Computed values

| formula | symmetry | case | theory | result |
|---|---|---|---|---|
| VCr3B2 | Fmm2, no. 42 | +1.6% strain applied along the [001] axis | DFT (r2SCAN) | longest B–neighbour distance in the first coordination sphere 2.216 angstrom; mean strain normal to the load axis -0.381 % |
| In2AlBAs4 | Amm2 | at 2 GPa | DFT (r2SCAN) | longest B–neighbour distance in the first coordination sphere 2.294 angstrom; volumetric change -2.630 % |